Calculated properties

With r2SCAN+U, we obtain for Ca3Cr2O7 (I4/mmm) a computed least direct gap of 0.60 eV.
With DFT-r2SCAN, we obtain for VZn3 (P4/mmm, #123) a unscreened plasma energy of free electrons of 3.25 eV, a least unscreened plasma energy over polarisations of 2.77 eV, a lowest plasmon of 14.55 eV, a sunlight absorbed by an opaque piece of 48 %, a daylight through a 10 nm film of 23 % and a width of hyperbolic range of 0.00 eV.
With r2SCAN+rVV10, we obtain for Pt2Se3S (P-3m1, #164) an elastic constant (C11) of 184 GPa, an elastic constant (C12) of 57.4 GPa, an elastic constant (C13) of 28.5 GPa, an elastic constant (C33) of 24.3 GPa, an elastic constant (C44) of 24.2 GPa and an elastic constant (C14) of -15.4 GPa.
With DFT-r2SCAN, we obtain for K4Er3InO8 (R-3m) an energy above hull of 18 meV/atom and a density of 6.11 g/cm³.